Compound	Symmetry	System	Method	Remark	Result
Si0.75Ge0.25(001)/SiO2 heterostructure with the Si0.75Ge0.25 epitaxially strained to Si	-	Si atom (bonded to 2 O at 1.64 to 1.65 Å and 2 Si at 2.36 Å; 5.6 Å from the defect's centre; 0.7 Å into the Si0.75Ge0.25 from the interface) at interstitial H (charge -1; 0.2 Å into the amorphous SiO2 from the interface) in a stack	PBEsol ΔSCF on HSE06 geometries	atoms' shifts narrowly missed their lab check; one small model of the interface; the alloy is an ordered stand-in; the frozen core made Si's shifts 12% too large in test molecules	ΔBE (Si 2p, same atom, with defect minus without) -0.25 eV; initial-state component of the Si 2p CLS vs. the same atom in the defect-free cell -0.27 eV; final-state (screening) contribution to the Si 2p binding energy shift relative to the same atom in the defect-free structure 0.02 eV
ZnO(10-10) (wurtzite, P6_3mc, bare surface)	-	reaction ZnCl2(DME)* + 2 H* (on O) → Zn vacancy holding 2 H + ZnCl2(DME)(g) (DME = 1,2-dimethoxyethane) at a top Zn atom (originally bonded to 3 O), in-plane supercell area: 1.34 nm2	r2SCAN+rVV10	not checked against measurements; a state may be metastable	energy change on desorption of the etch product 3.25 eV
reaction Me-amd* + HI* → HMe-amd* + I* on Cu(111)	-	HMe-amd: N,N'-dimethylacetamidine, Me-amd: N,N'-dimethylacetamidinate	optB88-vdW//rev-vdW-DF2	the same calculation in rev-vdW-DF2 missed its lab check; probably too high; no saddle, as the path falls straight to the products; the top lies below the separated reactants or products	ΔE_max of the proposed path vs. separately adsorbed reactants -0.13 eV
gaseous ZnMe(NEt2)	-	name: (diethylamido)(methyl)zinc	ωB97X-D3(BJ)	-	Zn partial atomic charge (Hirshfeld) 0.47 e; total Hirshfeld charge of the methyl group -0.23 e; Hirshfeld charge on the NEt2 ligand -0.25 e
an adlayer of CH3 on Al/Co-terminated CoAl(110)	-	0.91 nm² cell	rev-vdW-DF2	a forced packing, past saturation; the program warned about an electronic state	Φ(θ = 12.1 nm⁻²) 4.57 eV; Bader net charge per adsorbed species (mean) at 12.1/nm² -0.61 e
amorphous In-Zn oxide (In:Zn = 1:1)	-	O atom (bonded to 3 In and 1 Zn; 3.47 Å from the defect) at an O vacancy (charge +2; the missing O was bonded to 3 In and 1 Zn; nearest metals Zn at 2.1 Å, In at 2.2 Å, In at 2.5 Å, In at 2.7 Å and Zn at 3.4 Å)	LAK on r2SCAN geometries	such values missed their lab check; a learned potential made the glass	oxygen-17 quadrupolar coupling C_Q 2.13 MHz
H-terminated Si(001)-(2×1) with a subsurface Ge neighbour (one atom, just below the reaction site)	-	reaction H(g) + H* → H2(g) (abstraction by a radical) at a surface Si atom, 2.36 nm² simulation cell	r2SCAN+rVV10	not checked against measurements	reaction energy ΔE, separated reactants → separated products -1.16 eV; reaction energy from separated reactants to adsorbed products, before desorption -1.18 eV; desorption energy E_des (gaseous product) 0.02 eV
O2(a) → 2 O(a) over Rh(111) predosed with Cl to 6.0 atoms/nm²	-	periodic surface cell of 1.01 square nanometres	rev-vdW-DF2	-	stretched O–O distance of the dissociating bond in the transition state 1.69 Å; magnitude of the imaginary frequency at the transition state in the rigid-slab approximation 405 cm-1; net adsorbate charge at the transition state from Bader analysis -0.88 e; zero-point energy correction to the forward activation energy -0.04 eV
a free-standing (110) film of 2 cation layers cut from α-PbO2-type (Pbcn) TiO2	-	indexed on a 4.5 × 5.5 × 4.9 Å cell, bare	r2SCAN+rVV10	not checked against measurements	average bond length in cation layer 1 from the surface (averaged over both surfaces) 1.899 Å
Y-doped m-ZrO2 (P21/c), 6.25 cat% Y, with 1.56% compensating O vacancies	-	coherent with the (001) plane of the polar phase at -3% biaxial strain, in its own most stable orientation, one SQS supercell (Zr30Y2O63)	r2SCAN+rVV10	-	Z*(Y), mean 3.94 e; Z*(Zr), mean 5.27 e; Z*(O), mean -2.64 e
O-vacancy defect near the interface between Al2SiO5 and GaN(0001)	-	5.0 Å into the amorphous Al2SiO5 from interface 1, the Ga face, (0001), of GaN against Al2SiO5, total charge +1, reaction: H in the O vacancy → the vacancy + H on a nearby anion	r2SCAN + transition-state theory with a kT/h prefactor	one path at one site in one model; not checked against measurements	common logarithm of the forward rate coefficient in s⁻¹, with zero-point correction, at 125 °C -19.3; common logarithm of the forward rate coefficient in s⁻¹, with zero-point correction, at 400 °C -5.9
isolated Tc⁰–Ir⁰ atom pair	-	CM-frame energies, classical scattering off the repulsive wall of the lowest electronic state found	scalar-relativistic r2SCAN	not checked against measurements	momentum-transfer cross section at 100 eV 4.81 Å²; momentum-transfer cross section at 300 eV 3.30 Å²; momentum-transfer cross section at 1000 eV 1.98 Å²; momentum-transfer cross section at 3000 eV 1.12 Å²
atomic S adsorbed on fluorinated α-Al2O3(0001), with 15.3 bridging F per nm²	-	coverage of 0.73 × 10¹⁴ cm⁻²	r2SCAN+rVV10	-	min. nonbonded d(S···F), S in adsorbate, F in surface 3.16 Å
AlRu	Pm-3m, No. 221	compressed along the [111] axis, cell otherwise free to relax	RPBE	-	true compressive stress at 0.8% compression 2.47 GPa; true compressive stress at 2% compression 6.57 GPa; true compressive stress at 4% compression 14.6 GPa; true compressive stress at 6% compression 24.2 GPa; true compressive stress at 8% compression 35.7 GPa; true compressive stress at 10% compression 49.1 GPa
bixbyite In2O3	Ia-3	Ni on In's site, on the In site with 6 O neighbours at a mean 2.18 Å, net spin 1 μB at charge 0 and 2 μB at charge -1	DD-r2SCAN	the host also self-traps holes; from an extrapolated curve; such barriers missed their lab check, and real ones can be far lower	classical hole trapping barrier from configuration-coordinate potential energy curves, defect charge -1 before capture 0.22 eV
reaction Ge(NH2)3(g) → Ge(NH2)2(g) + NH2(g)	-	-	PBE0-D3(BJ)//ωB97X-D3(BJ)	not checked against measurements	ΔE_diss(0 K) 1.50 eV
gas-phase negative ion formation via e⁻ + HfH2Cl2 → HfHCl2 + H⁻	-	-	ωB97M-V//ωB97X-D3(BJ)	not checked against measurements	Eth (thermochemical, 0 K) 2.56 eV
low-density amorphous InGaZnO4 (4.75 g/cm³)	-	Ga atom (neighbours O at 1.81, 1.83 and 1.94 Å; H at 1.58 Å; nearest metal Zn at 3.06 Å; 1.58 Å from the defect) at an O vacancy holding one H (charge -1; as H on metal; the missing O was bonded to 1 In, 1 Ga and 1 Zn; nearest metals Zn at 1.6 Å, Ga at 2.0 Å, In at 2.5 Å, Ga at 3.2 Å and Zn at 3.7 Å)	HSE06 ΔSCF on r2SCAN geometries	not checked against measurements; a learned potential made the glass; metals trap two of the electrons, and in HSE06 such forms are almost never as stable as charge +1; without the cell's charged background, about 0.2 eV higher per unit of positive charge	Ga 2p XPS binding energy shift vs. the mean over Ga atoms in the defect-free film -0.05 eV
isolated Y⁰–Hg⁰ atom pair	-	lowest state identified, atoms colliding head-on, vs. initial relative kinetic energy	scalar-relativistic r2SCAN	not checked against measurements	minimum interatomic separation R_min in a collision at 1000 eV 0.728 Å; minimum interatomic separation R_min in a collision at 3000 eV 0.530 Å
the gas-phase dissociative electron attachment e⁻ + AlH2(NH2) → AlH2 + NH2⁻	-	-	B2GP-PLYP-D3(BJ)//ωB97X-D3(BJ)	not checked against measurements	Eth (thermochemical, 0 K) 3.98 eV
the reaction MoF5(g) + 5/8 Si2Cl6(g) + 15/8 H2(g) → Mo(s) + 5/4 SiF4(g) + 15/4 HCl(g)	-	-	ωB97M(2) with measured sublimation enthalpies	the same calculation in ωB97M-V missed its lab check	reaction enthalpy at 298 K -4.25 eV
C2_ads → 2 C_ads on TiN(100) (N/Ti-term.)	-	-	optB88-vdW//rev-vdW-DF2	not checked against measurements	reaction energy with each species adsorbed separately 1.16 eV
GaN	-	As at the N position neighboring F at the N position, charge-state-specific ground-state geometry	DFT (r2SCAN)	not checked against measurements	defect relaxation volume for q = 0 22.4 Å^3; slope of the defect formation energy versus biaxial strain in the (001) plane (tensile positive) for charge state 0 -345 meV/%; strain derivative of the defect formation energy for uniaxial stress along [100] (tensile strain positive), charge state 0, minimum over defect orientations -188 meV/%; rate of change of the formation energy with uniaxial-stress tensile strain along [100], q = 0, highest value over orientations -10 meV/%
Al3Sc	Pm-3m	free-standing 3.07 nm thick (111) film, 13 atomic layers	PBEsol on rescaled r2SCAN geometries	this method missed its lab check on elements' work functions	work function 4.35 eV